The (001) surface of tetragonal copper dialuminide [I4/mcm] (outer planes as cut: Al4/Cu2/Al4/Cu2 at depths of 0.0/1.2/2.4/3.7 Å, axes: 6.0 × 6.0 × 4.9 Å) was studied in RPBE//rev-vdW-DF2 (remark: not checked against measurements), where its work function equals 3.83 eV. Within transition-state theory on HSE06-D3(BJ)//r2SCAN+rVV10, the reaction H2(g) + Cl* → H* + HCl(g) (exchange with a surface group; the two bonds swap partners) at a surface Si atom on otherwise H-covered (11-20) surface of 4H-SiC (a neighbouring C bears H, 1.07 nm² cell) (remark: not checked against measurements) is found to have a log10 of the reaction rate per free site in s⁻¹ from the gas at 1 Torr and 1100 °C of -4.1, a log10 of the reaction rate per free site in s⁻¹ from the gas at 1 Torr and 1350 °C of -2.8 and a log10 of the reaction rate per free site in s⁻¹ from the gas at 1 Torr and 1600 °C of -1.8. An O atom (bonded to 1 In, 1 Ga and 1 Zn at 1.83 to 2.15 Å) in amorphous InGaZnO4 with a low mass density of 4.75 g cm⁻³ (defect-free, quenched sample 3) was studied in r²SCAN (remark: such values missed their lab check; a learned potential made the glass), where its NQCC C_Q for ¹⁷O equals 4.10 MHz and its asymmetry parameter η of the electric field gradient tensor equals 0.36. An In atom (neighbours O at 2.11, 2.16, 2.17, 2.21 and 2.46 Å; nearest metal Zn at 3.02 Å; 2.11 Å from the defect) at an O vacancy (charge +1; the missing O was bonded to 3 In and 1 Zn; nearest metals Zn at 1.9 Å, In at 2.1 Å, In at 2.2 Å, In at 2.8 Å and Zn at 3.0 Å) in a-InGaZnO (In:Ga:Zn = 5:1:3) was studied in LAK on r2SCAN geometries (remark: not checked against measurements; a learned potential made the glass; it may ionize in a larger cell; the isotropic part lacks core polarization; this form is never the stable one in HSE06), where its ¹¹⁵In isotropic hyperfine coupling constant equals 1491 MHz, its smallest-magnitude eigenvalue of the In-115 hyperfine matrix equals 1447 MHz, its intermediate-magnitude principal value of the ¹¹⁵In hyperfine tensor equals 1448 MHz and its principal hyperfine parameter Aii of ¹¹⁵In (largest in magnitude) equals 1577 MHz. An O atom (bonded to 2 In and 2 Zn; 2.51 Å from the defect) at an O vacancy holding two H (charge +2; as one H on metal and a hydroxyl; the missing O was bonded to 1 In, 1 Ga and 2 Zn; nearest metals In at 1.8 Å, Zn at 2.0 Å, Zn at 2.2 Å, Ga at 2.4 Å and Zn at 3.6 Å) in amorphous In-Ga-Zn oxide (In:Ga:Zn = 2:1:1) was studied in r²SCAN (remark: not checked against measurements; a learned potential made the glass; without the cell's charged background, about 0.2 eV higher per unit of positive charge; with the core hole its sign may differ), where its O 1s BE shift (initial state only) vs. mean O BE of the defect-free film equals 0.45 eV and its O 1s BE shift (initial state only, same atom, defective minus pristine) equals 0.36 eV. SiH2Cl2 adsorbed on β-Si3N4(0001) with 6.0 OH and 6.0 NH per nm² (coverage 0.67 per nm², intact) was studied in RPBE-D3//r2SCAN+rVV10 (remark: not checked against measurements; the surface is metastable, as it has a lower form), where its binding energy to the surface (negative if bound) equals -0.38 eV. Cu on Hf's site in HfO2 [Pca21] was studied in HSE06, where its r_min(Cu–O), charge state q = -1 equals 1.93 angstrom, its off-centre displacement of the Cu atom at charge -1 equals 0.31 angstrom, its r_min(Cu–O), charge state q = -2 equals 1.96 angstrom, its off-centre displacement of the Cu atom at charge -2 equals 0.26 angstrom, its r_min(Cu–O), charge state q = -3 equals 1.93 angstrom and its off-centre displacement of the Cu atom at charge -3 equals 0.85 angstrom. Ti-substituted Hf0.5Zr0.5O2 (monoclinic, P21/c) with a Ti cation fraction of 6.25% (clamped to the polar phase's (111) plane at 0% biaxial strain, in its own lowest orientation, one quasi-random Hf15Zr15Ti2O64 cell) was studied in LDA (remark: not checked against measurements; the monoclinic phase is strongly distorted), where its mean static relative permittivity at constant strain equals 24.8, its static out-of-plane κ at fixed strain, long axis ≈55° and twofold axis ≈55° from the film normal, normal within its acute angle equals 21.9, its ⟨ε∞⟩ equals 5.24, its lowest principal clamped static permittivity ε^S equals 17.0, its middle principal static relative permittivity at fixed strain equals 24.0 and its maximum principal static dielectric constant, strain-clamped equals 33.4. the reaction Ru(CH3C(O)CHC(CH2)O)(acac)2* → Ru(acac)2* + CH3C(O)CHC(CH2)O* on Ru(10-15) (acac: acetylacetonate) was studied in harmonic transition-state theory on rev-vdW-DF2 (remark: this method missed its lab check on barriers), where its log10(kf/s⁻¹) at 200 °C equals 6.9, its log10(kf/s⁻¹) at 300 °C equals 8.2, its log10(kf/s⁻¹) at 400 °C equals 9.1 and its log₁₀(k_−1/s⁻¹), reverse step, per site with θ = 1 for each reacting adsorbate, T = 300 °C equals -2.8. Within rev-vdW-DF2//r2SCAN+rVV10, RuO4 adsorbed on a full inhibitor layer of benzotriazole (bound by benzotriazole → C6H4N3* + ½ H2; 4.7 per nm²) on clean (111) surface of copper (1.48 nm² cell) (remark: not checked against measurements; it binds more strongly between the inhibitors; the adsorbed precursor is ionized, so this holds only at about one per cell) is found to have a molecular ΔE_ads (negative for binding) of -0.62 eV. a free pair of neutral fluorine and sulfur atoms (lowest electronic state found, classical scattering by the repulsive part of the potential, by centre-of-mass energy) was studied in scalar-relativistic LDA (remark: not checked against measurements), where its momentum-transfer cross section at 100 eV equals 2.02 Å², its momentum-transfer cross section at 300 eV equals 1.22 Å², its momentum-transfer cross section at 1000 eV equals 0.522 Å² and its momentum-transfer cross section at 3000 eV equals 0.209 Å². An In atom (bonded to 5 O at 2.00 to 2.34 Å; 3.4 Å from the defect's centre; 0.6 Å into the amorphous SiO2 from the interface) at an O vacancy (charge +2; 1.3 Å into the amorphous InGaZnO4 from the interface) in a stack of amorphous SiO2 on amorphous InGaZnO4 was studied in PBEsol ΔSCF on HSE06 geometries (remark: atoms' shifts narrowly missed their lab check; one small model of the interface; includes a wider rearrangement of the stack; atoms move off their sites; includes this model's interface dipole; not converged with the cell's size), where its ΔEB(In 3d) referenced to the average line position inside the a-InGaZnO4 layer without the defect equals 1.30 eV and its initial-state contribution to the In 3d core-level shift relative to the mean line position inside defect-free amorphous InGaZnO4 equals 1.06 eV. a free-standing (101) slab of tetragonal (P42/nmc) HfO2 with 6 cation layers (indexed on a 3.6 × 3.6 × 5.2 Å cell, bare, doped with 2 Sm for Hf and 1 O vacancy per 45 Å² cell, dopants in the second cation layer) was studied in one-shot HSE06 on r2SCAN+rVV10 orbitals and geometries (remark: not checked against measurements; the doped film is only metastable; the k-mesh can miss a band edge; 4f levels left out), where its ionization energy (IE) on the side nearer the dopant atoms equals 6.60 eV, its energy from the valence band maximum to the vacuum level at the far face equals 7.90 eV, its electron affinity (EA) at the face closest to the dopants equals 1.66 eV, its electron affinity (E_vac − EC), far face equals 2.97 eV and its theoretical band-gap energy (counting any surface states) equals 4.93 eV. Within scalar-relativistic r2SCAN, a free pair of neutral tellurium and iodine atoms (lowest electronic state found, positive if the I end is positive) is found to have a net electric dipole at a pair distance of 1.4 Å of 1.16 D, a net electric dipole at a pair distance of 1.5 Å of 1.21 D, a net electric dipole at a pair distance of 1.6 Å of 1.23 D, a net electric dipole at a pair distance of 1.8 Å of 1.20 D, a net electric dipole at a pair distance of 2 Å of 1.04 D and a net electric dipole at a pair distance of 2.2 Å of 0.75 D. Within B2GP-PLYP-D3(BJ)//ωB97X-D3(BJ), the gas-phase ion-pair formation e⁻ + GeCl2(OH)2 → GeCl2(OH)⁺ + OH⁻ + e⁻ (remark: not checked against measurements) is found to have a thermochemical threshold Eth(0 K) of 10.72 eV. Al(N(CH3)3) adsorbed on Co(0001) was studied in optB88-vdW//rev-vdW-DF2 (remark: the same calculation in rev-vdW-DF2 missed its lab check), where its formation energy relative to Al(s), CH4(g), NH3(g) and H2(g) equals 0.77 eV. gaseous ZrCp2Et2 was studied in PBE0-D3(BJ), where its shortest Zr-C bond length (center to ligand) equals 2.276 angstrom, its upper end of the range of central Zr to ligand C distances equals 2.550 angstrom, its intrinsic atomic orbital partial charge on the central zirconium equals 1.28 e and its atoms-in-molecules (AIM) charge of the central Zr atom equals 2.08 e. Within optB88-vdW//rev-vdW-DF2, F* on Mo(110) with 3.6 pre-adsorbed F* per nm² (1.12 nm² cell) (remark: the same calculation in rev-vdW-DF2 missed its lab check on clean surfaces) is found to have a ΔE_ads (negative for stable adsorption) of -5.28 eV and a ΔE_ads relative to the clean surface (positive = weaker adsorption) of -0.10 eV. Within ωB97M-V//r2SCAN+rVV10 with a CCSD(T) cluster correction, the reaction O-Si(nPr)Cl2* + H → O-Si(nPr)Cl* + HCl (ligand's removal by a hydrogen atom; following O-H* + Si(nPr)Cl3 → O-Si(nPr)Cl2* + HCl; the grafted Si is bonded to one O of the surface) on α-cristobalite SiO2(101) surface with a single-silanol density of 4.9 nm⁻² (1.63 nm² cell) (remark: not checked against measurements) is found to have a transition-state energy relative to the adsorbed state of 0.97 eV, an apparent barrier referenced to separated reactants of 0.97 eV, an activation energy of the reverse reaction starting from the adsorbed products of 0.78 eV and an overall energy barrier including desorption (largest rise from any state to a later one) of 0.97 eV. Within r²SCAN, anti-post-perovskite V3PN (r2SCAN structure, axes a < c < b) is found to have a ballistic conductance per unit area across the (111) plane of 0.706 ×10¹⁵ S/m². Within CCSD(T)//ωB97X-D3(BJ), gaseous AlEtCl (name: chloro(ethyl)aluminium) (remark: not checked against measurements) is found to have a vertical IP of 7.63 eV, an electron affinity at the fixed neutral geometry of 1.20 eV, an EA_adiab of 1.62 eV and an anion vertical detachment energy of 1.95 eV. Within optB88-vdW//rev-vdW-DF2, the dissociation of adsorbed MoF6 into adsorbed MoF5 and F on H-covered, Si-terminated tetragonal MoSi2(112) (7.3 H nm⁻²) (1.24 nm² cell) (remark: the same calculation in rev-vdW-DF2 missed its lab check on clean surfaces' barriers; the surface itself rearranges; the layer rearranges into a higher form than its reference, and a lower one may exist; the saddle is mainly another motion than the bond's breaking) is found to have a transition-state energy referenced to the vapour-phase reactant of -1.84 eV. the step in which adsorbed MoO2Br2 and adsorbed SiH3 react to give adsorbed MoO2Br and adsorbed SiH3Br on Si-terminated Mo3Si(110) was studied in harmonic transition-state theory on r2SCAN+rVV10//rev-vdW-DF2 (remark: the same calculation in rev-vdW-DF2 missed its lab check on barriers; close to its periodic image, so may depend on the cell's size; a lower path, on which other bonds change too, may exist), where its log10 of the forward rate constant in s⁻¹ at 200 °C, per site at unit coverages equals 3.2, its log10 of the forward rate constant in s⁻¹ at 300 °C, per site at unit coverages equals 4.9, its log10 of the forward rate constant in s⁻¹ at 400 °C, per site at unit coverages equals 6.0 and its log₁₀(k_−1/s⁻¹), reverse step, per site with θ = 1 for each reacting adsorbate, T = 300 °C equals 6.0. Within PBEsol on r2SCAN+rVV10 geometries, Nb_Hf at the 180° domain wall on (100) in polar orthorhombic HfO2 (space group Pca2_1) (with the tetragonal pattern kept and the polar layers in register, charge +1, defect at (0, 0, 0) of the non-polar parent's cell, one defect per 51 Å² of wall) (remark: not checked against measurements; the fixed cell favours places midway through a step; uncorrected for its images' field, which can attract the wall) is found to have an Eb to the domain wall (positive if attractive) of 0.072 eV.